Simulation summary

formula; symmetry; method; result
Sr2TiTaO6; P4/mmm; PBEsol; "crystal density 6.646 g/cc; average distance from each atom to its closest neighbor 2.126 angstrom; cell length a 3.967 angstrom; unit-cell edge length c 7.938 angstrom; mean Ta-site bond distance (CN = 6) 1.984 angstrom"
hexagonal ordered Ge1.5Si0.5C; P6_3/mmc, hexagonal; PBEsol; "crystal density 5.886 g/cc; average distance from each atom to its closest neighbor 2.224 angstrom; cell length a 3.140 angstrom; unit-cell edge length c 17.84 angstrom; d_avg (Ge site to first-shell neighbours) 2.193 angstrom"